{"formula": "WRe₄Al intermetallic", "sg": "F-43m, no. 216", "xc": "HSE03", "mean density of states in a window of roughly ±0.2 eV centred on E_F [states/eV per atom]": 0.734, "Voigt–Reuss–Hill shear modulus [GPa]": 13.21, "Hill-averaged Young's modulus [GPa]": 39.06, "C11 [GPa]": 368.7, "C12 [GPa]": 271.6, "C44 [GPa]": 3.18}